First-principles data

compound & space group & system & method & remark & result \\
\hline
Ag6CsRbS4 & C2/m, No. 12 & - & HISS+SOC & - & volume per atom 32.2 Å3/atom \\
Al5As5GaP & Pmm2, No. 25 & Si(P), site fraction 1/4 & r²SCAN & - & lattice parameter a 4.001 Å; cell length b 3.982 Å; lattice parameter c 16.99 Å; average of the 4 shortest interatomic distances from the doping site 2.427 Å; relative variation of the volume per atom 0.511 % \\
ScAg2CoF7 & Imma & Cl substituting for F (next to 1 Sc), 1 in 28 & PBEsol+DMFT & not the ground state & largest screened d-shell local moment in the paramagnetic phase 2.924 Bohr magnetons; largest unscreened (instantaneous) d-shell local moment 2.937 Bohr magnetons \\
AgCu4Ga3Y2 & P-4m2, No. 115 & neutral Ga(Y), 30-atom host supercell & LDA & - & DOS within ~0.4 eV of E_F 0.497 states/eV per atom \\
Ag2Pd5Sc & I4/mmm, No. 139 & (100)-oriented surface, 6.0 Å thick & HSE06 & - & calculated electronic band gap 0.00 eV \\
Co2Fe2Mn3 & R3m, No. 160 & (11-20)-oriented surface, 6.0 Å thick & MEAM (force field) & - & surface formation energy 1.90 J/m^2 \\
AlCoTi & I4mm, No. 107 & - & EAM (force field) & doubtful: it relaxed to a cell whose proportions differ from the given one's by over 8% & volume per atom 15.0 Å3/atom \\
Al2AsSb & Pmc21 & (010) surface, 14.4 Å film & GGA-PBEsol & - & surface formation energy 0.59 J/m^2 \\
Ba2Se4Ti & P2_1/m, No. 11 & neutral V(Ba) (11-fold site), 28-atom host supercell & r²SCAN & - & mean outward relaxation of the nearest neighbours around the defect 0.042 Å; maximum host-atom displacement 0.258 Å \\
Br6KNaTe & P312, No. 149 & (11-20)-oriented surface, 14.7 Å thick & HSE06 & - & ionisation energy 6.74 eV \\
FeLa2O6Zn & R-3, No. 148 & - & MS-PBEl & - & DOS within ~0.4 eV of E_F 0.063 states/eV per atom; spin polarisation of the electronic states near the Fermi level -99.10 %; maximum local spin moment 1.783 Bohr magnetons \\
HgPoSe2 & C2/m, No. 12 & 2D sheet, number of layers: 3 & LDA & - & electron affinity 4.70 eV \\